Sm3MnGaS7 (P63): calculated and measured properties

Lattice constant a. Calculations give 9.883 Å with PBE. In the lab it is 9.8 Å.

Lattice constant c. Calculations give 6.163 Å with PBE. In the lab it is 6.07 Å.